Computed values

α-gallium mononitride, antimony replacing nitrogen, charge +2, spin 1, about C1 symmetry, nucleus: Ga with 3 N at 1.91 to 1.92 Å and 1 Sb at 2.44 Å, 2.44 Å from the atom with the most spin
functional: HSE
remark: the ground state is unsure; the isotropic part lacks core polarization
⁶⁹Ga isotropic hyperfine coupling: -39.0 MHz
⁶⁹Ga anisotropic hyperfine parameter b (A∥ = a + 2b): 2.08 MHz